DFT results

With GGA-PBEsol, we obtain for CoPdPt7 (Fmm2) a Pd–neighbour distance averaged over the 12 closest atoms of 2.735 Å.
With GGA-PBEsol, we obtain for hexagonal Au6InSb (P-6m2, hexagonal) a near-Fermi-level density of states (DOS, window half-width ≈ 0.4 eV) of 0.329 states/eV per atom, a shear modulus (VRH average) of 10.93 GPa, a Hill-averaged Young's modulus of 31.90 GPa, a stiffness matrix element C11 of 133.3 GPa, a stiffness matrix element C12 of 124.2 GPa and a stiffness matrix element C13 of 131.1 GPa.
With GGA-PBEsol, we obtain for a neutral B-on-As antisite in GaBPAs (R3m) (under -1.2% of biaxial strain in the (0001) plane (on the ordered crystal's own axes), 28-atom cell) a mean outward displacement of first-shell atoms from the defect site of -0.306 Å and a maximum displacement of a host atom from its unrelaxed position of 0.409 Å.
With DFT-LDA, we obtain for the (11-20) surface of rhombohedral Al4NP3 (R3m, rhombohedral) (film thickness 9.2 Å) a CBM depth below vacuum of 4.62 eV.